Computed values

| Compound | Functional | E$_{rel}$ (start = 0) [eV] |
|---|---|---|
| Si: the Si(001) surface with 4 Cl added and 2 Si removed, structure d32b6b | PBEsol | -0.40 |